DFT results

Within r2SCAN shifted to the HSE06 gap, PtAc2RaO5 in P4/mbm is found to have a refractive index at 589 nm (across c) of 2.23 and a refractive index at 589 nm (along c) of 2.26.
C18H28CoF6O6 in P-1 was studied in r2SCAN+rVV10, where its effective density of valence states at 300 K equals 7.5e+20 per cm³, its distance to the next valence band of its spin equals 0.37 eV and its distance to the valence top of the other spin equals 0.38 eV.
Cu4Pd4Mn in I4/mmm was studied in r2SCAN meta-GGA, where its volume equals 13 Å³/atom.
Within r2SCAN meta-GGA, Zr2MnRu in P4/mmm is found to have a calculated band gap of 0.0 eV.